Simulation summary

Calculations on the Mo(CH₃)F₅* fragmentation step giving MoF₅* + CH₃* on an Mo(321) slab with r2SCAN+rVV10//rev-vdW-DF2 (remark: the same calculation in rev-vdW-DF2 missed its lab check; further bonds break past the saddle) yield a reaction barrier measured from the adsorbed reactant of 0.00 eV.

Calculations on the HCOOH* fragmentation step giving HCO* + OH* on an Rh(211) slab with rev-vdW-DF2 (remark: this method missed its lab check) yield a reaction barrier measured from the adsorbed reactant of 0.65 eV and an E_TS relative to the gas-phase reactant of -0.35 eV.

Calculations on the reaction SiHOH* → OH* + SiH* on Ru(0001) with RPBE//rev-vdW-DF2 (remark: a bond is so stretched that an adsorbate may be little more than its pieces; the barrier may be far too high, as the path may not begin at the reactant's lowest pose) yield a reaction barrier measured from the adsorbed reactant of 1.57 eV.